DFT results

Within HSE06, a N_i center in β-silicon carbide (3C polytype, charge +2, spin 1/2, about C2v symmetry, nucleus: Si with 4 C at 1.86 to 1.89 Å, 4.38 Å from the atom with the most spin, mean of 4 alike) is found to have an atomic spin population (Voronoi partitioning) of 0.005 electrons, a net s-electron spin within the atom's projector augmented-wave sphere of 0.001 electrons and a site-projected net spin of p character (PAW sphere) of 0.003 electrons.
An In atom (bonded to 5 O; 3.30 Å from the defect) at interstitial H (charge -1; as H on metal; nearest metals Ga at 1.5 Å and In at 3.3 Å) in a-InGaZnO4 (low density, 4.75 g/cc) was studied in LAK on r2SCAN geometries (remark: such values missed their lab check, which had only other elements; a learned potential made the glass; usually not the lowest form at this charge), where its ¹¹⁵In quadrupole coupling C_Q (eQV_zz/h) equals -182 MHz.
the gas-phase dissociative electron attachment e⁻ + CrBr → Cr⁻ + Br was studied in PBE0-D3(BJ)//ωB97X-D3(BJ) (remark: not checked against measurements; includes a large, rough spin-orbit shift), where its 0 K thermochemical limit for the reaction equals 2.89 eV.
The etch step (*Ge)2(*GeF)SiF + HF(g) → (*Ge)2SiF2 + *GeHF (HF breaking the Si-Ge dimer bond; Ge in place of three of the site's Si neighbours) on Si(100)-(2×1) slab fully F-capped at the dimers, one F per dimer atom (1.18 nm² slab cell) was studied in transition-state theory on r2SCAN+rVV10 (remark: this method missed its lab check on barriers), where its log10 of the reaction rate per free site (s⁻¹) from the gas at 1 Torr and 25 °C equals -11.7, its log10 of the reaction rate per free site (s⁻¹) from the gas at 1 Torr and 250 °C equals -5.4, its log10 of the reaction rate per free site (s⁻¹) from the gas at 1 Torr and 600 °C equals -1.9, its log10 of the kinetic constant in s⁻¹ for the adsorbed molecule passing over the barrier at 25 °C equals -9.2, its log10 of the kinetic constant in s⁻¹ for the adsorbed molecule passing over the barrier at 250 °C equals 0.3 and its log10 of the kinetic constant in s⁻¹ for the adsorbed molecule passing over the barrier at 600 °C equals 5.4.
Within r2SCAN+rVV10, the reaction Si-N + HF → Si-F + H-N of one molecule with one Si-N bond in a-SiCN:H (21 at.% H, Si46N32C26H28) (at one Si–N bond (1.81 Å) chosen for its low-lying transition state, where the attacked Si has 2 N and 2 C neighbors and the leaving N has 3 Si, at 95° and 130° to the bond) (remark: barely checked against measurements; the glass is a bond-switching model; this glass's gap and easiest reactions may be those of defects; probably about 0.2 eV too low, to judge by coupled cluster on molecules; the highest of 2 saddles) is found to have a transition-state energy relative to the gas-phase molecule and pristine glass of -0.19 eV and an ETS − E(lowest state of the molecule beside the bond) of 0.11 eV.
Within CCSD(T)//ωB97X-D3(BJ), the gas-phase ion-pair formation e⁻ + SnCl2(AsH3) → SnCl(AsH3)⁺ + Cl⁻ + e⁻ (remark: not checked against measurements) is found to have a 0 K thermochemical limit for the reaction of 6.85 eV.
Within RPBE//rev-vdW-DF2, RhCl(PF3)2(a) → RhCl(PF3)(a) + PF3(a), RhAl(110), Al/Rh termination (remark: it probably has a faster way to split; only an estimate, as no saddle converged) is found to have an ETS − EIS, with the adsorbed reactant as initial state of 0.57 eV and an apparent activation energy relative to the gas-phase reactant of -0.99 eV.
near-interfacial V_O in an amorphous HfO2/InGaZnO4 bilayer, both layers amorphous (1.1 Å into the amorphous HfO2 from interface 1, total charge +2, reaction: H in the O vacancy + H on a nearby anion → the vacancy + H2) was studied in r²SCAN (remark: one path at one site in one model; not checked against measurements), where its forward activation energy equals 0.58 eV, its Ea,rev equals 0.07 eV and its reaction energy, ΔE equals 0.51 eV.
Within r2SCAN+rVV10, a surface O atom (bonded to 3 Ru, and to Zr of the adsorbate; 0.1 Å above the adsorbate-free surface's top heavy atom) beside intact adsorbed Zr(NMe2)4 on Ru(0001) slab with an ordered (2×2) overlayer of O adatoms in threefold hcp positions (¼ monolayer) (adsorption density 0.99 nm⁻²) is found to have a shortest O–Ru bond of 2.07 Å, a d_max(O–Ru) of 2.08 Å and an interatomic distance of the O-Zr bond (substrate to adsorbate) of 2.22 Å.
Within r2SCAN+rVV10, SiH3(NMe2) adsorbed on AlN(0001), with NH2 on three in four of the top Al atoms and NH3 on the rest (coverage 1.00 per nm², intact) (remark: the slab has an unscreened polarization field) is found to have a surface distortion energy of 0.04 eV, an E(adsorbate in adsorbed geometry) − E(relaxed free adsorbate) of 0.02 eV, an interaction energy of the strained adsorbate and surface in the distortion/interaction analysis of -0.58 eV and a nonlocal correlation contribution to the adsorption energy (dispersion) of -0.31 eV.
Within r2SCAN+rVV10, the reaction Si-OH + HCl → Si-Cl + H2O of one molecule with one Si-OH bond in amorphous SiO2 with one OH group to six Si (modelled as Si36O75H6) (at one 1.61 Å bond picked for a low transition state, with the attacked Si bonded to 4 O, and the leaving O to 1 H and 1 Si at an angle of 125° to the bond, in the product) (remark: the glass is a bond-switching model) is found to have a partial charge of the attacked silicon from Bader analysis of 3.21 e and an atoms-in-molecules (AIM) net charge of the molecule's chlorine of -0.76 e.
Within r2SCAN+rVV10, polar orthorhombic (Pca21) HfO2 with Ca on 3.12% of the cation sites and compensating vacancies on 1.56% of the O sites (uniform cation-plane-crossing switching path through Pbcm (oxygen crosses), (001) film, ε_biax = +2%, one quasirandom Hf31CaO63 cell) is found to have a transition-state volume per cation of 33.11 Å3 and a theoretical electronic band gap (at the transition state) of 3.51 eV.
Within DD-PBE0 on HSE06 geometries, a N_i center in alpha-alumina (charge 0, spin 1/2, about C1 symmetry, nucleus: Al with 5 O at 1.80 to 2.00 Å and 1 N at 2.04 Å, 2.04 Å from the atom with the most spin) is found to have a ²⁷Al quadrupolar coupling constant of -3.73 MHz and an atomic spin population (Voronoi partitioning) of 0.029 electrons.
The band of the O-H stretch of weakly hydrogen-bonded OH bonded to Si (the higher in wavenumber of 2 such; 4 modes per cell) at the reacting site after the step O-H* + MoOCl4 → O-MoOCl3* + HCl on OH-terminated α-cristobalite SiO2(101) with 4.9 single Si-OH groups per nm² (1.6 nm² per periodic cell) was studied in GGA-PBEsol (remark: not checked against measurements; the product may have lower forms), where its IIR per cell (E ⊥ surface) equals 150 km/mol.
Within scalar-relativistic r2SCAN, an isolated pair of neutral Sb and Pt atoms (lowest electronic state found, classical scattering by the repulsive part of the potential, Sb striking Pt at rest, by laboratory energy) (remark: not checked against measurements) is found to have a nuclear stopping cross-section Sn(E) at E = 162 eV of 437 eV Å², a nuclear stopping cross-section Sn(E) at E = 487 eV of 874 eV Å², a nuclear stopping cross-section Sn(E) at E = 1624 eV of 1690 eV Å² and a nuclear stopping cross-section Sn(E) at E = 4872 eV of 2850 eV Å².
O_i in a-In-Ga-Zn-O (In:Ga:Zn = 3:1:1) (at a site where it rests at charge 0 as a peroxide ion, with O bonded to In at 2.16 Å, In at 2.19 Å, and O bonded to In at 2.16 Å, In at 2.19 Å, Zn at 2.48 Å) was studied in HSE06 (remark: a learned potential made the glass; not checked against measurements, and a related check on crystals missed; the RPA puts such levels lower in energy; one site in one model), where its E_CBM - E(2-/0) equals 0.64 eV.
A neutral V_Ta center in tantalum nitride in P-6m2 (Δμi ≤ 0 and vacancy E_f ≥ 0 as the only bounds on the rich limits, no limits from other compounds) was studied in RPBE on r2SCAN geometries (remark: not checked against measurements), where its energy of formation at Ta-rich chemical potentials equals 3.01 eV and its energy of formation at N-rich chemical potentials equals 1.12 eV.
Within HSE06 on r2SCAN geometries, a Ga atom (bonded to 4 O at 1.82 to 1.86 Å) in amorphous In-Ga-Zn-O (In:Ga:Zn = 2:2:1) (defect-free quenched configuration #6) (remark: such values missed their lab check; a learned potential made the glass) is found to have a C_Q (e²qQ/h) of ⁷¹Ga of -18.1 MHz.
The initial uptake of bis(ethylcyclopentadienyl)ruthenium after the inhibitor 1,3-dimethylimidazol-2-ylidene (100 Pa; a layer with a one-molecule gap in each cell wherever it stays) on bare Ru(0001) vs. methylated a-SiO2 as a SiOCH model (2.8 nm⁻² Si-CH3, 1.4 nm⁻² OH) (precursor supplied at 10 Pa) was studied in transition-state theory on r2SCAN+rVV10 (no better than guessing on published processes) (remark: this method missed its lab check on sticking probabilities; first steps on ideal surfaces, not a film's selectivity; one patch of a glass that a learned potential made; the slab may have a lower form; this approach missed its lab check on selectivity; uptake on Ru(0001) is rough; uptake on SiOCH may be too high), where its orders of magnitude by which uptake on Ru(0001) is faster than on SiOCH at 250 °C equals 15.3 and its orders of magnitude by which uptake on Ru(0001) is faster than on SiOCH at 350 °C equals 12.0.
The reaction N-Hf(NEtMe)3* + NH3 → N-Hf(NH2)(NEtMe)2* + HNEtMe (co-reactant's ligand exchange; following N-H* + Hf(NEtMe)4 → N-Hf(NEtMe)3* + HNEtMe; the grafted Hf is bonded to one NH and one NH2 of the surface) on beta-Si3N4 (0001) surface, 6.0 NH2/nm² + 6.0 NH/nm² (in-plane supercell area 1.50 nm²) was studied in transition-state theory on HSE06-D3(BJ)//r2SCAN+rVV10 (remark: r2SCAN+rVV10 missed its lab check on barriers), where its log10[k(300 °C)/s⁻¹], starting from the adsorbed state equals 5.3 and its log10[k(400 °C)/s⁻¹], starting from the adsorbed state equals 6.5.
A vacancy of Ti in rutile TiO2 in P42/mnm (charge -3, spin 1/2, about C1 symmetry, nucleus: O with 2 Ti at 1.75 to 1.85 Å, 2.8 Å from the atom with the most spin) was studied in HSE06 (remark: this charge is never the stable one), where its a_iso(¹⁷O) equals -4.11 MHz, its anisotropic ¹⁷O hyperfine coupling constant b (A∥ = a + 2b) equals -3.46 MHz, its electric quadrupole interaction constant eQV_zz/h of O-17 equals -0.82 MHz, its asymmetry of the EFG tensor equals 0.13, its atomic spin population (Voronoi partitioning) equals 0.021 electrons and its net s-electron spin within the atom's projector augmented-wave sphere equals 0.001 electrons.
an intermediate of the gas-phase ligand exchange Pt(acac)2 + SiH2Cl2 → Pt(acac)Cl + SiH2ClOC(CH3)(CHC(CH3)(O)) (singlet, with both the old and the new bonds; acac: acetylacetonate) was studied in ωB97X-D3(BJ), where its Si–O distance (bond formed in the reaction) equals 1.79 Å and its Si-O Mayer bond order (bond formed by the reaction) equals 0.98.
Within r²SCAN, off-center Ni on Zr's site in Al3Zr in I4/mmm (D023 structure) is found to have a ΔV_rel, 200-site supercell of -7.6 Å3, a minimum interatomic distance between the defect atom and Al of 2.51 Å, a Δr(Ni), displacement of the defect atom from the site centre of 0.75 Å and a net atomic charge of the Ni defect atom from Bader analysis of -1.88 e.
an isolated slab with 2 metal-atom layers built from bulk ferroelectric Pca21 HfO2 in the (100) orientation (polar axis ∥ c, double-sided H2O adsorption at 2 per 25 Å² per face) was studied in PBEsol on r2SCAN+rVV10 geometries (remark: not checked against measurements; sensitive to the arrangement of H), where its abs(E_vac(top face) − E_vac(bottom face)) equals 0.00 eV.
Within ωB97M-V/SMD//B3LYP-D4, the second transition state in the aqueous cleavage of the Ga-N bond of Ga(OH)2(H2O)-NHGa(OH)2(H2O) (a cluster model of GaN) by HF2⁻ with NH4⁺ (3 further explicit waters, etchant at 1 mol/L, its parts already together, a path on which the metal first binds the new group; at this point: Ga-F forms) is found to have a Ga–N(leaving group) Wiberg bond index of 0.56, an IAO charge on the central Ga atom of 1.39 e, an IAO charge on the leaving N of -0.96 e and a Wiberg bond order of the Ga–F bond being formed of 0.10.
Within scalar-relativistic PBE0, a pair of neutral Sc and Os atoms in vacuum (zero of energy at infinitely separated atoms, lowest electronic state obtained) (remark: not checked against measurements; lacks spin-orbit coupling, which matters here) is found to have an interaction energy ΔE_int at 1.6 Å of 0.806 eV, an interaction energy ΔE_int at 1.8 Å of -2.516 eV and an interaction energy ΔE_int at 2 Å of -3.634 eV.
the reaction SiH* → H* + Si* on Ni/Si-terminated NiSi(010) (axes b < a < c) was studied in r2SCAN+rVV10//rev-vdW-DF2 (remark: not checked against measurements), where its energy change of the surface reaction, each species adsorbed on its own equals -0.20 eV.
Within HSE06 on r2SCAN geometries, an In atom (neighbours O at 2.10, 2.15, 2.20, 2.21, 2.21 and 2.31 Å; nearest metal Ga at 2.88 Å; 4.53 Å from the defect) at an O vacancy (charge +1; the missing O was bonded to 2 In and 1 Ga; nearest metals Ga at 1.6 Å, In at 2.5 Å, In at 2.6 Å, Zn at 2.9 Å and Ga at 2.9 Å) in amorphous In-Ga-Zn-O (In:Ga:Zn = 2:3:1) (remark: a learned potential made the glass; this form is never the stable one in HSE06) is found to have a s-channel spin population in the atom's projector augmented-wave sphere of 0.003 electrons, a spin-up minus spin-down p occupancy of the atom's PAW sphere of 0.001 electrons and a d contribution to the atomic spin moment inside the PAW sphere of 0.000 electrons.
hexafluoroacetylacetone (enol) adsorbed on Si0.5Ge0.5(100), with OH on each dimer's Si and H on its Ge, on alternate sides of the row (coverage 0.82 per nm², reacted: 1 of its O on 1 Si, 1 of its C on 1 Ge, inserted into a surface bond, and in the surface 1 Ge-Si bond opened) was studied in rev-vdW-DF2//r2SCAN+rVV10 (remark: not checked against measurements; one random arrangement of the alloy; other products may be lower), where its reactive adsorption energy from the gas (negative if exothermic) equals -1.12 eV.
SiN(CH3)2_ads + H_ads -> HN(CH3)2_ads + Si_ads on TaSi2(10-12) (Si-terminated) was studied in r2SCAN+rVV10//rev-vdW-DF2 (remark: not checked against measurements), where its energy change of the surface reaction, each species adsorbed on its own equals 0.34 eV.
The reaction [CH3S]* + Ru(EtCp)2 → EtCp* + [CH3S]Ru(EtCp) (Ru(EtCp)2 = bis(ethylcyclopentadienyl)ruthenium) at a full inhibitor layer of methanethiol (bound by MeSH → CH3S* + ½ H2; 6.2 per nm²) on bare TiN(100) surface (1.78 nm² supercell, gas pressure 10 Pa) was studied in transition-state theory on r2SCAN+rVV10 (remark: not checked against measurements; from a constrained structure, not a true saddle; the final products' energy is unknown; with estimated vibrations), where its log10 of the site-normalized net reaction rate in s⁻¹ at 150 °C, with competing channels neglected equals -64.8, its log10 of the site-normalized net reaction rate in s⁻¹ at 250 °C, with competing channels neglected equals -52.6 and its log10 of the site-normalized net reaction rate in s⁻¹ at 350 °C, with competing channels neglected equals -44.3.
a pair of neutral Ar and Co atoms in vacuum (zero of energy at infinitely separated atoms, lowest electronic state obtained) was studied in scalar-relativistic CCSD(T) (remark: not checked against measurements), where its interaction energy ΔE_int at 0.2 Å equals 9219.2 eV, its interaction energy ΔE_int at 0.25 Å equals 5756.8 eV, its interaction energy ΔE_int at 0.35 Å equals 2506.3 eV, its interaction energy ΔE_int at 0.4 Å equals 1741.4 eV, its interaction energy ΔE_int at 0.45 Å equals 1256.3 eV and its interaction energy ΔE_int at 0.5 Å equals 936.2 eV.